An In atom (neighbours O at 2.04, 2.08, 2.18, 2.24, 2.27 and 2.53 Å; nearest metal In at 3.12 Å) in amorphous oxide with a metal composition of In:Ga:Zn = 10:1:1 (defect-free, quenched sample 5) was studied in HSE06 ΔSCF on r2SCAN geometries (remark: not checked against measurements; a learned potential made the glass), where its core-level In 3d binding-energy shift (relative to its element's mean in the defect-free film) equals -0.28 eV.